Computed values

aluminum-doped tetragonal Hf0.5Zr0.5O2 (space group P42/nmc) with Al on 12.5% of its cation sites and compensating vacancies on 3.12% of its O sites, on a (001) polar-phase template at 0% epitaxial strain, in its own energetically favored orientation, one Hf14Zr14Al4O62 quasirandom configuration; DFT (PBEsol) (remark: the same calculation in r2SCAN+rVV10 missed its lab check; the tetragonal cell is distorted, and is tetragonal only on average); mean static permittivity (at fixed strain): 27.1; static permittivity normal to the film (at fixed strain, with its fourfold axis in the film's plane): 31.0; lowest principal static permittivity (at fixed strain): 22.1; middle principal static permittivity (at fixed strain): 27.5; highest principal static permittivity (at fixed strain): 31.7